Calculated properties

compound; case; functional; remark; result
free h-BN monolayer in vacuum; one impact of a neutral 50 eV Ar atom, incident at 75° from the normal, on a line that passes 1.75 Å from N at the top and 1.78 Å from B at the top, slab at 0 K, at the moment of the greatest force on the projectile; r²SCAN molecular dynamics; one trajectory, not a mean; "force acting on the projectile 9.2 eV/Å; d(projectile–nearest N) 2.09 Å; projectile position along the inward surface normal, with the highest host atom as zero -1.99 Å; kinetic energy of the projectile 46.38 eV"
Si(100)-(2×1):H (one H per dimer atom) after exchange of 3.4 H per nm² for F; one impact of a neutral 25 eV Ar atom, perpendicular incidence, path 1.44 Å from F lying 1.5 Å above the top and 1.75 Å from Si lying at the top itself, slab temperature 0 K, at the time of largest force on the projectile; r²SCAN molecular dynamics; one trajectory, not a mean; "force acting on the projectile 14.5 eV/Å; d(projectile–nearest Si) 1.83 Å; projectile position along the inward surface normal, with the highest host atom as zero -0.10 Å; kinetic energy of the projectile 11.68 eV"